Relaxed structures from a DFT study of these cases:
- an As dangling bond (backed by one As, one Ga and one In) with added O near the interface of Al2O3 on As-terminated In0.5Ga0.5As(001)
- an As dangling bond (backed by one As, one Ga and one In) near the interface of Al2O3 on As-terminated In0.5Ga0.5As(001)

They can include metastable forms and reference structures, such as a clean host or a free molecule. Learned potentials proposed many of the starting structures, and made any amorphous part.

A periodic cell (Al58As56Ga24H3In24O82, charge -1), relaxed in r2SCAN:
247
Lattice="11.849 0 0 0 11.7451 0 -0.5169 -0.4714 31.2563" pbc="T T T"
As 0.954 0.74 0.236
As 7.958 2.085 0.235
As 4.144 4.697 0.199
As 8.129 7.72 0.265
As 10.647 4.804 0.397
H 5.248 5.721 0.411
As 0.664 6.475 0.482
As 3.489 9.348 0.639
As 9.612 9.683 0.648
In 11.808 2.741 1.582
In 5.808 8.7 1.566
Ga 2.664 11.455 1.616
Ga 8.533 -0.008 1.743
In 5.732 2.926 1.683
Ga 2.625 5.692 1.897
Ga 9.015 5.912 1.866
In 11.703 8.58 1.889
As 4.125 1.283 3.025
As 10.093 1.359 3.124
As 7.396 4.392 3.126
As 4.193 7.163 3.185
As 7.272 10.152 3.219
As 1.431 4.095 3.31
As 1.405 10.106 3.31
As 10.149 7.255 3.524
Ga 8.697 2.8 4.593
Ga 2.86 2.694 4.689
In 5.719 5.689 4.707
Ga 2.818 8.607 4.684
In 5.67 11.634 4.656
In 11.595 11.583 4.684
In 11.73 5.614 4.795
Ga 8.665 8.718 4.783
As 1.438 1.254 6.14
As 7.338 1.324 6.099
As 4.185 4.162 6.184
As 10.037 4.189 6.174
As 1.474 7.146 6.183
As 7.3 7.189 6.179
As 4.143 10.111 6.154
As 10.056 10.138 6.225
In 11.687 2.73 7.618
Ga 2.807 5.655 7.624
Ga 8.685 5.706 7.623
In 11.684 8.607 7.644
Ga 2.776 11.538 7.642
Ga 8.682 11.613 7.625
In 5.778 2.725 7.675
In 5.73 8.659 7.669
As 4.162 1.242 9.121
As 10.077 1.28 9.089
As 1.423 4.215 9.088
As 7.347 4.241 9.122
As 4.15 7.123 9.089
As 10.061 7.146 9.107
As 1.433 10.071 9.122
As 7.347 10.135 9.109
Ga 2.79 2.739 10.549
Ga 8.737 2.761 10.55
In 11.636 5.637 10.581
In 5.718 5.682 10.608
Ga 2.79 8.557 10.575
Ga 8.708 8.653 10.578
In 11.667 11.548 10.569
In 5.767 11.551 10.647
As 1.403 1.308 12.007
As 1.384 7.101 12.028
As 7.33 7.167 12.029
As 4.205 9.975 12.033
As 7.388 1.344 12.052
As 10.092 4.132 12.085
As 4.138 4.17 12.066
As 10.09 10.104 12.061
Ga 2.802 11.513 13.336
Ga 8.675 5.648 13.439
Ga 8.784 -0.083 13.525
Ga 2.69 5.589 13.509
In -0.176 8.59 13.526
In -0.157 2.686 13.64
In 5.804 2.78 13.584
In 5.794 8.57 13.651
As 4.155 1.176 14.807
As 1.434 10.171 14.843
As 4.045 7.018 14.946
As 9.999 7.073 14.896
As 7.471 10.196 14.946
As 1.406 4.146 15.149
As 7.319 4.358 15.079
As 10.148 1.246 15.21
Ga 2.872 8.76 16.267
Ga 2.789 2.425 16.444
Ga 8.838 8.684 16.401
In 5.648 11.473 16.385
Ga 8.697 2.871 16.497
In 11.543 5.681 16.493
In 5.516 5.63 16.65
In -0.068 11.372 16.704
As 6.586 7.922 17.52
As 0.927 7.745 17.575
H 8.414 0.286 17.776
As 2.136 0.499 17.832
As 7.304 1.319 17.795
As 4.512 3.438 17.828
As 4.654 9.546 17.849
As 10.764 9.273 18.02
As 9.92 4.48 18.232
O 1.629 7.318 19.108
Al 2.94 4.021 19.485
O 9.621 -0.261 19.734
O 1.301 4.638 19.664
Al -0.222 3.729 19.842
O 6.826 5.931 19.835
Al 6.896 7.877 19.925
O -0.021 1.949 19.952
Al 8.58 5.73 19.957
Al 1.567 1.074 20.104
Al 7.46 1.761 20.223
O 6.926 9.658 20.172
O 4.556 0.401 20.307
O 3.735 5.338 20.412
O 8.751 7.501 20.402
Al 10.395 1.041 20.5
O 9.137 2.334 20.519
Al 1.913 6.277 20.501
Al 8.34 10.676 20.522
Al 4.489 2.03 20.707
O 2.716 2.533 20.651
O 6.103 2.834 20.693
Al 5.645 10.873 20.67
Al 5.384 5.819 20.858
O 7.156 0.186 20.998
O 5.446 7.582 21.108
O 1.161 -0.087 21.323
O 0.308 6.506 21.541
O 2.621 7.62 21.505
O 11.122 3.905 21.568
O 8.705 4.977 21.579
Al 9.881 8.249 21.645
O -0.306 8.954 21.913
O 9.126 9.869 21.883
Al 9.335 3.356 21.997
Al 4.131 8.366 22.042
O 4.735 10.088 22.038
O 10.505 0.745 22.275
Al 6.161 3.382 22.44
O 1.965 4.821 22.444
O 6.195 5.183 22.384
Al 1.087 7.881 22.447
Al 0.662 10.442 22.414
O 4.397 2.717 22.467
Al 0.238 5.063 22.534
O 7.78 2.589 22.621
Al 2.678 3.284 22.679
Al 7.903 5.938 22.89
O 9.283 7.181 22.975
O 1.913 9.454 23.131
Al 9.744 10.856 23.219
Al 11.418 1.867 23.327
O 1.261 2.409 23.298
Al 4.793 11.02 23.596
O 5.887 0.791 23.733
O 10.082 3 23.653
O 4.119 7.774 23.755
O 11.411 10.792 23.854
O 8.475 0.042 23.999
Al 7.479 1.504 23.982
O 3.537 0.551 24.122
O 1.237 7.303 24.133
O 7.095 7.094 24.225
O 6.106 3.199 24.295
O -0.4 5.186 24.255
Al 4.624 1.996 24.401
O 8.315 4.887 24.352
O 6.14 10.053 24.383
O 9.063 9.46 24.535
O 3.227 3.344 24.605
Al 8.819 7.735 24.608
Al 2.588 8.587 24.59
Al 9.97 4.324 24.843
Al 5.409 7.224 24.798
O 3.776 10.01 24.88
O -0.054 1.476 25.042
Al 7.726 10.476 24.966
Al 6.692 4.661 25.09
Al 1.54 2.452 25.174
O 5.14 5.519 25.284
Al 0.849 6.01 25.312
Al -0.118 -0.223 25.416
Al 3.021 -0.252 25.674
O 7.909 1.697 25.78
Al 3.627 4.647 25.793
O 2.524 5.947 25.951
O 9.569 6.994 25.96
Al 5.321 9.892 26
O 1.359 10.794 25.97
O 4.944 2.01 26.245
O 1.002 3.783 26.196
O 2.452 1.358 26.269
O 5.35 8.132 26.332
O 2.247 8.483 26.349
O 9.874 3.497 26.409
O 10.317 0.056 26.486
Al 9.55 1.701 26.556
O 7.119 10.303 26.607
Al 6.566 2.353 26.737
O 6.842 4.115 26.738
O 0.323 6.69 26.899
O 4.419 11.162 26.893
Al 10.629 7.55 27.213
O 11.156 9.258 27.271
O 3.514 3.883 27.446
Al 1.145 9.588 27.356
Al 3.514 2.065 27.517
Al 2.165 7.012 27.465
Al 1.124 3.695 27.948
Al 10.62 10.833 27.987
Al 5.226 7.649 28.057
O 9.385 1.969 28.332
Al 9.706 3.742 28.252
Al 6.772 4.865 28.331
O 3.851 6.561 28.267
Al 7.681 10.057 28.273
O 6.9 2.047 28.41
O 6.603 6.598 28.421
O 8.372 8.503 28.416
O 0.454 11.149 28.394
O 1.841 2.159 28.6
O 11.365 4.136 28.649
O 8.482 4.936 28.745
O 1.704 5.312 28.703
O 1.77 8.463 28.678
O 9.053 11.144 28.729
Al 4.75 11.251 28.653
O 10.353 6.788 28.819
O 4.711 9.188 28.791
O 4.448 1.372 28.901
Al 3.63 4.917 28.968
O 6.542 11.212 29.025
Al 8.449 6.881 29.081
Al 8.017 0.848 29.186
O 5.438 4.125 29.208
O 2.973 11.06 29.193
Al 1.551 0.488 29.345
Al -0.066 5.762 29.313
Al 3.065 9.294 29.588
Al 5.676 2.381 29.688
H 9.52 9.413 30.475

A periodic cell (Al58As56Ga24H3In24O82, charge -1), relaxed in r2SCAN:
247
Lattice="11.849 0 0 0 11.7451 0 -0.5169 -0.4714 31.2563" pbc="T T T"
As 0.943 0.755 0.221
As 7.935 2.072 0.212
As 4.144 4.724 0.198
As 8.127 7.752 0.252
As 10.674 4.867 0.4
H 5.252 5.751 0.368
As 0.696 6.533 0.485
As 3.482 9.375 0.628
As 9.613 9.716 0.627
In -0.024 2.782 1.561
In 5.806 8.739 1.556
Ga 2.669 11.493 1.6
Ga 8.535 0.025 1.738
In 5.738 2.968 1.68
Ga 2.644 5.74 1.901
Ga 9.026 5.965 1.861
In 11.711 8.64 1.881
As 4.127 1.33 3.013
As 10.101 1.411 3.102
As 7.41 4.442 3.109
As 4.205 7.215 3.185
As 7.27 10.198 3.207
As 1.438 4.143 3.299
As 1.416 10.162 3.304
As 10.161 7.313 3.514
In 5.682 -0.048 4.649
Ga 8.715 2.859 4.581
Ga 2.873 2.754 4.681
In 5.744 5.748 4.699
Ga 2.832 8.672 4.682
In 11.611 11.655 4.673
In 11.749 5.677 4.789
Ga 8.677 8.783 4.771
As 1.446 1.329 6.133
As 7.348 1.396 6.086
As 4.198 4.233 6.168
As 10.049 4.259 6.164
As 1.485 7.221 6.178
As 7.312 7.263 6.168
As 4.153 10.184 6.151
As 10.063 10.213 6.206
Ga 8.697 -0.054 7.615
In 11.705 2.814 7.616
Ga 2.833 5.74 7.615
Ga 8.702 5.788 7.613
In 11.692 8.694 7.632
Ga 2.786 11.622 7.637
In 5.794 2.808 7.664
In 5.747 8.738 7.664
As 4.168 1.342 9.109
As 10.089 1.364 9.078
As 1.437 4.318 9.072
As 7.357 4.333 9.108
As 4.174 7.205 9.089
As 10.066 7.24 9.097
As 1.433 10.165 9.11
As 7.363 10.221 9.101
Ga 2.808 2.86 10.539
Ga 8.753 2.861 10.532
In -0.169 -0.097 10.575
In 5.777 -0.096 10.624
In 5.759 5.784 10.625
In 11.656 5.75 10.568
Ga 2.795 8.651 10.552
Ga 8.72 8.748 10.585
As 1.413 1.442 11.985
As 7.391 1.452 12.021
As 1.394 7.215 12.021
As 4.198 10.083 11.994
As 10.109 4.246 12.057
As 4.154 4.29 12.074
As 7.364 7.269 12.067
As 10.11 10.192 12.067
Ga 2.804 -0.112 13.292
Ga 8.778 0.02 13.486
Ga 2.705 5.722 13.516
Ga 8.756 5.764 13.471
In -0.134 2.836 13.62
In 5.829 2.891 13.577
In -0.126 8.716 13.558
In 5.743 8.667 13.628
As 4.165 1.278 14.776
As 1.464 10.338 14.83
As 7.417 10.308 14.874
As 3.981 7.193 14.989
As 10.085 7.189 14.966
As 10.136 1.389 15.136
As 7.341 4.482 15.069
As 1.411 4.299 15.157
Ga 8.818 8.859 16.315
In 5.641 -0.171 16.367
Ga 2.81 2.568 16.387
Ga 2.747 8.894 16.39
Ga 8.707 2.972 16.467
In -0.109 -0.195 16.629
In -0.245 5.814 16.632
In 5.511 5.771 16.592
As 6.636 8.005 17.512
H 8.438 0.349 17.699
As 7.335 1.39 17.73
As 4.586 3.528 17.749
As 2.114 0.647 17.773
As 10.607 9.533 17.93
As 4.751 9.645 17.897
O 0.851 6.726 18.141
As 9.961 4.477 18.244
As 1.034 8.489 18.196
Al 2.99 3.91 19.419
O 9.52 -0.219 19.773
O 1.381 4.556 19.774
O 6.862 5.863 19.811
Al -0.199 3.703 19.856
Al 6.914 7.807 19.906
O -0.028 1.921 19.972
Al 8.619 5.675 19.959
Al 1.568 1.04 20.087
Al 7.45 1.711 20.156
O 6.925 9.557 20.231
O 4.428 0.328 20.326
O 8.761 7.445 20.399
Al 10.369 1.039 20.507
O 9.105 2.326 20.524
O 3.792 5.137 20.53
Al 8.275 10.647 20.53
Al 5.538 10.756 20.498
O 2.737 2.482 20.692
O 6.085 2.766 20.701
Al 4.49 1.933 20.778
O 7.037 0.139 20.884
Al 5.446 5.714 20.851
Al 2.077 5.824 20.968
O 5.428 7.476 21.067
O 1.132 -0.128 21.292
O 2.609 7.482 21.392
O 11.123 3.828 21.595
O 8.723 4.938 21.598
O 0.345 6.37 21.571
Al 9.831 8.227 21.642
O -0.328 8.876 21.846
O 9.112 9.853 21.88
Al 9.314 3.306 22.015
Al 4.115 8.286 21.979
O 4.695 10.002 21.971
O 10.481 0.725 22.285
Al 6.172 3.311 22.45
O 6.221 5.111 22.392
Al 1.062 7.825 22.358
Al 0.643 10.376 22.353
O 4.412 2.642 22.505
O 1.97 4.762 22.472
O 7.781 2.531 22.648
Al 0.173 4.972 22.606
Al 2.692 3.187 22.673
Al 7.908 5.888 22.9
O 9.274 7.145 22.978
O 1.921 9.37 23.014
Al 9.735 10.844 23.199
Al 11.402 1.844 23.318
O 1.229 2.417 23.285
Al 4.778 10.953 23.525
O 5.877 0.722 23.741
O 10.077 2.979 23.679
O 4.085 7.696 23.697
O 11.405 10.708 23.81
O 8.457 -0.004 23.996
Al 7.459 1.454 24.005
O 3.517 0.496 24.084
O 1.218 7.273 24.069
O 7.077 7.043 24.215
O 6.105 3.134 24.31
O 11.431 5.151 24.298
O 6.117 9.975 24.332
Al 4.617 1.927 24.404
O 8.299 4.845 24.369
Al 2.568 8.542 24.533
O 9.05 9.412 24.533
O 3.205 3.283 24.595
Al 8.802 7.692 24.612
Al 5.379 7.169 24.758
O 3.752 9.95 24.822
Al 9.943 4.286 24.884
Al 7.696 10.414 24.927
O -0.039 1.391 24.997
Al 6.667 4.617 25.087
Al 1.524 2.384 25.178
O 5.103 5.466 25.251
Al 0.811 6.053 25.297
Al -0.136 -0.296 25.378
Al 3.009 -0.312 25.639
O 7.893 1.645 25.794
Al 3.592 4.595 25.78
O 2.471 5.883 25.923
O 9.561 6.933 25.95
O 1.346 10.727 25.927
Al 5.299 9.831 25.953
O 4.927 1.951 26.24
O 0.969 3.674 26.218
O 2.447 1.287 26.257
O 5.314 8.073 26.294
O 2.224 8.418 26.298
O 9.848 3.445 26.435
O 10.315 0.021 26.465
Al 9.524 1.65 26.577
O 7.088 10.237 26.567
Al 6.544 2.316 26.733
O 6.812 4.08 26.737
O 0.295 6.679 26.887
O 4.401 11.091 26.853
Al 10.588 7.519 27.223
O 11.14 9.22 27.249
Al 1.133 9.534 27.323
O 3.503 3.837 27.43
Al 2.141 6.963 27.449
Al 3.492 2.016 27.507
Al 1.092 3.638 27.956
Al 5.2 7.601 28.026
Al 10.614 10.796 27.967
O 3.828 6.508 28.231
Al 7.674 10.001 28.228
Al 9.682 3.691 28.279
Al 6.749 4.828 28.332
O 9.372 1.913 28.352
O 6.888 2.003 28.401
O 6.582 6.564 28.416
O 8.391 8.448 28.355
O 0.45 11.102 28.37
O 1.84 2.111 28.593
O 1.77 8.424 28.644
Al 4.74 11.199 28.616
O 11.342 4.083 28.669
O 1.676 5.265 28.69
O 9.036 11.095 28.692
O 8.456 4.893 28.753
O 10.337 6.738 28.821
O 4.696 9.138 28.764
O 4.441 1.319 28.879
Al 3.607 4.872 28.953
O 6.534 11.156 28.988
Al 8.434 6.844 29.082
Al 7.991 0.79 29.178
O 5.414 4.076 29.197
O 2.963 11.019 29.157
Al 1.542 0.441 29.327
Al -0.093 5.709 29.341
Al 3.053 9.258 29.567
Al 5.661 2.333 29.675
H 9.52 9.442 30.453

A periodic cell (Al58As56Ga24H3In24O82, net moment 1 μB), relaxed in r2SCAN:
247
Lattice="11.849 0 0 0 11.7451 0 -0.5169 -0.4714 31.2563" pbc="T T T"
As 0.934 0.74 0.224
As 7.944 2.072 0.235
As 4.138 4.712 0.203
As 8.123 7.744 0.258
As 10.658 4.846 0.404
H 5.246 5.737 0.388
As 0.681 6.512 0.496
As 3.476 9.359 0.633
As 9.608 9.705 0.637
In 11.813 2.763 1.562
In 5.8 8.726 1.555
Ga 2.658 11.475 1.602
Ga 8.529 0.011 1.744
In 5.728 2.949 1.684
Ga 2.632 5.721 1.905
Ga 9.014 5.947 1.862
In 11.701 8.62 1.886
As 4.115 1.31 3.013
As 10.092 1.394 3.107
As 7.397 4.424 3.112
As 4.195 7.198 3.183
As 7.262 10.18 3.209
As 1.427 4.121 3.299
As 1.406 10.142 3.305
As 10.147 7.293 3.517
In 5.669 -0.07 4.643
Ga 8.702 2.839 4.577
Ga 2.86 2.731 4.676
In 5.728 5.728 4.693
Ga 2.821 8.649 4.677
In 11.599 11.631 4.668
In 11.733 5.652 4.781
Ga 8.663 8.761 4.768
As 1.435 1.304 6.128
As 7.337 1.371 6.082
As 4.141 10.161 6.146
As 4.183 4.21 6.164
As 10.035 4.237 6.161
As 1.472 7.193 6.17
As 7.298 7.238 6.163
As 10.051 10.191 6.202
Ga 8.685 -0.078 7.603
In 5.78 2.783 7.649
In 11.691 2.787 7.6
Ga 2.816 5.711 7.604
Ga 8.686 5.762 7.601
In 11.678 8.666 7.613
Ga 2.774 11.596 7.624
In 5.734 8.713 7.651
As 4.156 1.314 9.098
As 10.076 1.34 9.069
As 1.424 4.283 9.067
As 7.343 4.305 9.098
As 4.154 7.181 9.075
As 10.054 7.214 9.083
As 1.42 10.134 9.095
As 7.352 10.193 9.091
In 11.668 -0.128 10.547
Ga 2.796 2.822 10.523
Ga 8.737 2.833 10.515
In 11.636 5.717 10.543
Ga 2.778 8.624 10.531
In 5.769 -0.119 10.601
In 5.731 5.75 10.595
Ga 8.71 8.718 10.561
As 1.401 1.397 11.975
As 7.38 1.424 12.012
As 10.093 4.216 12.043
As 1.375 7.181 12.002
As 7.346 7.23 12.032
As 4.189 10.056 11.972
As 10.099 10.167 12.048
As 4.137 4.254 12.058
Ga 2.816 -0.138 13.277
Ga 8.717 5.721 13.436
Ga 8.774 -0.008 13.461
Ga 2.673 5.676 13.479
In -0.152 8.675 13.522
In -0.15 2.798 13.59
In 5.815 2.862 13.556
In 5.745 8.641 13.577
As 4.155 1.26 14.773
As 1.429 10.314 14.807
As 7.399 10.292 14.848
As 3.996 7.13 14.932
As 10.039 7.157 14.919
As 10.112 1.373 15.127
As 1.395 4.25 15.135
As 7.327 4.444 15.061
Ga 2.925 8.958 16.218
Ga 8.718 8.773 16.26
In 5.65 -0.173 16.354
Ga 2.798 2.535 16.392
Ga 8.682 2.941 16.477
In 11.517 5.715 16.538
In -0.106 -0.155 16.612
In 5.501 5.725 16.577
As 6.594 7.972 17.504
H 8.437 0.33 17.737
As 2.116 0.605 17.779
As 7.327 1.363 17.772
As 4.569 3.511 17.751
As 10.562 9.524 17.82
As 4.718 9.619 17.844
O 0.861 6.769 17.9
As 0.916 8.507 17.9
As 9.946 4.47 18.262
Al 2.996 3.944 19.427
O 9.595 -0.235 19.766
O 1.391 4.616 19.769
O 6.864 5.903 19.818
Al -0.184 3.737 19.867
Al 6.914 7.846 19.907
O -0.012 1.954 19.971
Al 8.619 5.706 19.97
Al 1.569 1.062 20.084
Al 7.462 1.742 20.204
O 6.934 9.616 20.188
O 4.516 0.355 20.303
O 8.769 7.484 20.395
Al 10.396 1.052 20.516
O 9.127 2.335 20.533
O 3.806 5.167 20.537
Al 8.326 10.667 20.525
O 2.746 2.491 20.649
Al 5.622 10.825 20.623
O 6.091 2.795 20.707
Al 4.494 1.963 20.767
Al 5.455 5.753 20.866
O 7.117 0.166 20.96
Al 2.102 5.846 21.001
O 5.438 7.522 21.073
O 1.143 -0.116 21.284
O 2.621 7.517 21.391
O 11.13 3.865 21.596
O 8.725 4.961 21.601
O 0.366 6.394 21.584
Al 9.844 8.24 21.658
O -0.312 8.898 21.841
O 9.121 9.863 21.886
Al 9.326 3.33 22.022
Al 4.123 8.321 21.999
O 4.725 10.038 22.008
O 10.499 0.74 22.292
O 6.224 5.137 22.397
Al 1.075 7.852 22.374
Al 0.652 10.403 22.366
O 4.406 2.661 22.498
Al 6.17 3.337 22.459
O 1.981 4.779 22.487
O 7.784 2.555 22.645
Al 0.181 4.996 22.621
Al 2.704 3.213 22.735
Al 7.911 5.905 22.916
O 9.284 7.16 22.986
O 1.937 9.395 23.021
Al 9.736 10.847 23.221
Al 11.406 1.855 23.34
O 1.233 2.434 23.304
Al 4.787 10.976 23.573
O 5.885 0.746 23.742
O 10.087 3.001 23.683
O 4.096 7.717 23.706
O 11.412 10.721 23.82
O 8.467 0.018 24.007
Al 7.468 1.476 24.01
O 3.527 0.514 24.11
O 1.227 7.297 24.078
O 7.085 7.069 24.216
O 6.106 3.154 24.31
O 11.438 5.171 24.31
Al 4.629 1.942 24.427
O 8.302 4.859 24.38
O 6.13 10.005 24.363
O 9.057 9.434 24.533
O 3.217 3.3 24.61
Al 8.808 7.713 24.621
Al 2.577 8.564 24.553
Al 5.389 7.185 24.772
O 3.762 9.966 24.843
Al 9.95 4.303 24.9
O -0.035 1.399 25.014
Al 7.711 10.442 24.956
Al 6.673 4.624 25.108
Al 1.523 2.391 25.205
O 5.114 5.481 25.262
Al 0.817 6.078 25.31
Al -0.133 -0.29 25.396
Al 3.017 -0.299 25.666
O 7.894 1.661 25.803
Al 3.602 4.613 25.801
O 2.476 5.897 25.93
O 1.354 10.737 25.935
O 9.569 6.952 25.954
Al 5.315 9.844 25.984
O 0.974 3.685 26.234
O 2.455 1.301 26.277
O 4.936 1.966 26.255
O 5.325 8.085 26.307
O 2.233 8.431 26.313
O 9.854 3.456 26.446
O 10.313 0.029 26.477
Al 9.526 1.661 26.593
O 7.105 10.249 26.592
Al 6.552 2.321 26.76
O 6.816 4.085 26.753
O 0.298 6.698 26.896
O 4.413 11.108 26.872
Al 10.589 7.535 27.237
O 11.145 9.236 27.258
Al 1.138 9.546 27.337
O 3.511 3.85 27.444
Al 3.498 2.03 27.531
Al 2.145 6.973 27.467
Al 1.098 3.65 27.973
Al 5.207 7.61 28.041
Al 10.621 10.809 27.984
O 3.834 6.518 28.241
Al 9.69 3.7 28.297
Al 6.755 4.838 28.348
Al 7.687 10.008 28.255
O 9.377 1.923 28.365
O 6.896 2.011 28.425
O 6.59 6.574 28.422
O 8.405 8.455 28.366
O 0.46 11.118 28.372
O 1.849 2.125 28.611
Al 4.748 11.211 28.638
O 11.35 4.094 28.682
O 1.682 5.284 28.696
O 1.773 8.435 28.656
O 9.046 11.104 28.716
O 8.463 4.903 28.762
O 10.343 6.747 28.831
O 4.702 9.149 28.774
O 4.45 1.33 28.896
Al 3.615 4.883 28.97
O 6.543 11.163 29.01
Al 8.442 6.851 29.093
Al 7.999 0.797 29.202
O 5.421 4.088 29.213
O 2.971 11.029 29.174
Al 1.549 0.451 29.342
Al -0.087 5.721 29.351
Al 3.059 9.267 29.578
Al 5.666 2.345 29.698
H 9.519 9.432 30.465

A periodic cell (Al58As56Ga24H3In24O82, charge +1), relaxed in r2SCAN:
247
Lattice="11.849 0 0 0 11.7451 0 -0.5169 -0.4714 31.2563" pbc="T T T"
As 0.921 0.722 0.229
As 4.136 4.704 0.215
As 7.954 2.069 0.256
As 8.119 7.736 0.263
As 10.648 4.831 0.411
H 5.245 5.726 0.413
As 0.671 6.497 0.511
As 3.466 9.343 0.64
As 9.604 9.695 0.644
In 11.803 2.748 1.561
In 5.793 8.715 1.552
Ga 2.647 11.458 1.604
Ga 8.524 -0.002 1.749
In 5.721 2.931 1.689
Ga 2.623 5.707 1.911
Ga 9.005 5.933 1.865
In 11.692 8.606 1.891
As 4.104 1.294 3.011
As 10.086 1.38 3.109
As 7.388 4.409 3.113
As 4.188 7.185 3.18
As 7.253 10.165 3.208
As 1.417 4.103 3.298
As 1.398 10.124 3.308
As 10.136 7.28 3.519
Ga 8.691 2.823 4.569
In 5.657 11.657 4.633
Ga 2.85 2.713 4.669
In 5.715 5.711 4.685
Ga 2.814 8.629 4.67
In 11.589 11.614 4.659
In 11.721 5.633 4.77
Ga 8.649 8.746 4.761
As 1.424 1.284 6.12
As 7.326 1.352 6.073
As 4.131 10.143 6.138
As 4.171 4.194 6.155
As 10.023 4.22 6.153
As 1.462 7.17 6.161
As 7.285 7.22 6.155
As 10.038 10.177 6.192
Ga 8.673 -0.093 7.588
In 5.768 2.765 7.628
In 11.678 2.767 7.581
Ga 2.8 5.684 7.591
Ga 8.671 5.743 7.58
In 11.669 8.649 7.583
In 5.72 8.694 7.634
Ga 2.762 11.575 7.605
As 4.144 1.294 9.077
As 10.062 1.326 9.057
As 1.414 4.248 9.059
As 7.33 4.284 9.082
As 4.134 7.164 9.058
As 10.047 7.197 9.053
As 1.401 10.119 9.076
As 7.341 10.173 9.075
In 11.656 -0.14 10.524
Ga 2.783 2.779 10.51
Ga 8.722 2.816 10.494
In 11.619 5.692 10.502
Ga 2.755 8.608 10.498
Ga 8.708 8.696 10.519
In 5.76 -0.129 10.57
In 5.706 5.723 10.56
As 4.166 10.048 11.932
As 1.386 1.361 11.985
As 7.369 1.406 11.996
As 4.122 4.221 12.032
As 10.083 4.202 12.02
As 1.349 7.16 11.969
As 7.35 7.196 11.977
As 10.085 10.151 12.022
Ga 2.805 -0.178 13.279
Ga 8.77 -0.028 13.429
Ga 2.641 5.643 13.416
Ga 8.69 5.686 13.402
In 5.8 2.838 13.533
In -0.188 8.637 13.478
In 5.768 8.642 13.468
In -0.158 2.804 13.569
As 4.129 1.255 14.762
As 4.067 7.06 14.807
As 1.403 10.233 14.818
As 7.343 10.309 14.807
As 9.981 7.149 14.887
As 7.327 4.409 15.045
As 10.095 1.375 15.097
As 1.376 4.266 15.127
Ga 3.154 8.969 15.963
Ga 8.531 8.688 16.171
In 5.636 -0.146 16.358
Ga 2.787 2.548 16.381
Ga 8.676 2.927 16.486
In 5.504 5.692 16.539
In 11.472 5.728 16.506
In -0.069 -0.065 16.57
As 6.525 7.943 17.513
As 10.38 9.616 17.615
As 4.567 3.524 17.719
H 8.437 0.313 17.768
As 2.141 0.588 17.761
As 7.33 1.35 17.808
O 0.771 6.988 17.753
As 4.656 9.591 17.78
As 0.619 8.69 17.947
As 9.958 4.482 18.272
Al 3.017 3.96 19.419
O 9.666 -0.264 19.778
O 1.411 4.654 19.756
O 6.881 5.935 19.828
Al -0.16 3.757 19.874
Al 6.923 7.87 19.919
O 0.005 1.972 19.956
Al 8.634 5.729 19.982
Al 1.578 1.071 20.059
O 6.945 9.652 20.168
O 4.584 0.35 20.304
Al 7.471 1.763 20.252
O 8.791 7.515 20.386
Al 10.427 1.058 20.526
O 9.148 2.336 20.539
O 2.773 2.472 20.537
O 3.824 5.18 20.534
Al 8.367 10.676 20.531
O 6.079 2.797 20.721
Al 5.692 10.863 20.723
Al 4.485 1.955 20.786
Al 5.467 5.777 20.873
O 7.185 0.179 21.018
Al 2.127 5.856 21.014
O 5.45 7.55 21.079
O 1.153 -0.107 21.264
O 2.638 7.532 21.393
O 11.151 3.879 21.6
O 8.737 4.976 21.607
O 0.384 6.407 21.589
Al 9.859 8.246 21.677
O -0.295 8.91 21.831
O 9.131 9.864 21.899
Al 9.341 3.343 22.029
Al 4.135 8.339 22.021
O 4.756 10.053 22.046
O 10.523 0.757 22.301
O 6.229 5.15 22.397
Al 1.092 7.869 22.377
Al 0.667 10.422 22.366
O 4.377 2.679 22.5
Al 6.16 3.35 22.47
O 1.996 4.798 22.5
O 7.787 2.572 22.64
Al 0.19 5.014 22.633
Al 2.724 3.269 22.862
Al 7.915 5.91 22.933
O 9.292 7.166 22.994
O 1.958 9.413 23.018
Al 9.744 10.846 23.239
O 1.247 2.457 23.344
Al 11.417 1.871 23.361
Al 4.797 10.988 23.614
O 5.892 0.766 23.732
O 10.097 3.021 23.69
O 4.106 7.726 23.719
O 11.424 10.722 23.822
O 8.48 0.03 24.016
Al 7.481 1.488 24.011
O 3.541 0.525 24.144
O 1.234 7.322 24.082
O 7.092 7.085 24.218
O 6.102 3.167 24.311
O -0.398 5.186 24.323
O 8.303 4.865 24.393
O 6.146 10.034 24.395
Al 4.646 1.944 24.464
O 9.068 9.446 24.542
Al 8.814 7.724 24.631
Al 2.585 8.581 24.568
O 3.238 3.316 24.658
Al 5.4 7.195 24.789
Al 9.958 4.32 24.92
O 3.775 9.972 24.864
O -0.033 1.392 25.028
Al 7.732 10.461 24.986
Al 6.679 4.623 25.131
Al 1.512 2.38 25.255
O 5.125 5.492 25.284
Al 0.815 6.116 25.321
Al -0.131 -0.3 25.408
Al 3.027 -0.298 25.697
O 7.899 1.669 25.808
Al 3.615 4.633 25.846
O 2.468 5.898 25.942
O 1.362 10.734 25.939
O 9.579 6.955 25.957
Al 5.335 9.851 26.015
O 2.465 1.299 26.309
O 4.951 1.966 26.278
O 0.97 3.671 26.273
O 5.34 8.092 26.323
O 2.242 8.431 26.325
O 10.312 0.028 26.485
O 9.859 3.461 26.458
Al 9.533 1.666 26.605
O 7.125 10.255 26.618
Al 6.565 2.317 26.789
O 6.82 4.082 26.772
O 0.297 6.716 26.909
O 4.426 11.112 26.895
Al 10.582 7.547 27.256
O 11.149 9.245 27.267
Al 1.143 9.546 27.348
O 3.523 3.854 27.472
Al 2.144 6.974 27.488
Al 3.506 2.034 27.564
Al 1.103 3.651 28.007
Al 10.632 10.817 28
Al 5.213 7.611 28.056
O 3.842 6.516 28.248
Al 9.697 3.7 28.316
Al 7.705 10.004 28.281
O 9.387 1.922 28.376
O 6.909 2.009 28.45
Al 6.762 4.841 28.366
O 6.598 6.577 28.433
O 8.43 8.449 28.366
O 0.474 11.125 28.375
O 1.863 2.129 28.642
O 11.355 4.096 28.708
O 1.684 5.295 28.71
O 1.777 8.438 28.667
O 9.061 11.104 28.74
Al 4.761 11.211 28.665
O 8.47 4.905 28.773
O 10.35 6.748 28.846
O 4.708 9.15 28.789
O 4.465 1.331 28.919
Al 3.625 4.889 28.996
O 6.556 11.157 29.033
Al 8.45 6.849 29.108
Al 8.012 0.794 29.226
O 5.434 4.09 29.235
O 2.981 11.032 29.194
Al 1.557 0.45 29.361
Al -0.083 5.726 29.369
Al 3.063 9.268 29.591
Al 5.679 2.349 29.723
H 9.52 9.421 30.473
